Crystal  Symmetry  Method  ε$_{1}$ at 633 nm  ε″(633 nm)
cubic La$_{12}$Ir$_{6}$Sn intermetallic  No. 204  r2SCAN  -2.6  18
tetragonal YMg$_{3}$Pd$_{4}$ intermetallic  No. 123  r2SCAN  -8.2  9.6
MgPd2Al3  P6/mmm  r2SCAN  -17  17
monoclinic Ag$_{2}$AuZn$_{6}$ intermetallic  No. 12  r2SCAN  -22  11
Zr$_{2}$TlC MAX phase  -  r2SCAN  4.4  21
orthorhombic Zr$_{3}$Rh$_{4}$P$_{4}$ (zirconium rhodium phosphide)  No. 71  r2SCAN  11  22
Y3O2N  Pnma  r2SCAN  -7.7  1.3
L11 PtAg  -  r2SCAN  -8.7  15
Y3Mg3AuZn2  P-62m  r2SCAN  -11  20
tetragonal NbWMo$_{6}$ intermetallic  No. 123  r2SCAN  -1.1  28
ZrZnAl2  P4/mmm  r2SCAN  10  18
CaPdBi3  Amm2  r2SCAN+rVV10  -10  21
monoclinic Ni$_{3}$RhTe$_{8}$ (nickel rhodium telluride)  No. 12  r2SCAN+rVV10  -7.9  23
orthorhombic NbRuP (niobium ruthenium phosphide)  No. 62  r2SCAN  9.3  31
Sr2PtCu3As4  P-4m2  r2SCAN  -1.1  6.1
orthorhombic Au$_{2}$Zn$_{3}$ intermetallic  No. 43  r2SCAN  -17  28